{"formula": "D03 Co₃Fe", "xc": "r2SCAN", "V/N [Å³/atom]": 11.2}
{"formula": "rhombohedral Cl₈MgRb₃Tl₃", "sg": "R3̄m", "xc": "r2SCAN with spin–orbit coupling", "spin-orbit-induced spin splitting in the valence band [meV]": 0.00, "linear-in-k valence-band spin-splitting parameter [eV Å]": 0.00, "conduction-band spin splitting [meV]": 0.00, "conduction-band spin-splitting coefficient α [eV Å]": 0.00}